Calculated properties

DD-r²SCAN predicts that a Ta-for-Hf substitution (Ta_{Hf}) in polar orthorhombic HfO2 (Pca21) (net magnetization 1 μB (q = 0), 2 μB (q = -1)) has a mass-weighted displacement ΔQ between charge states 0 and -1 of 1.48 amu^½ Å and a largest single-atom relaxation between charge states 0 and -1 of 0.13 angstrom.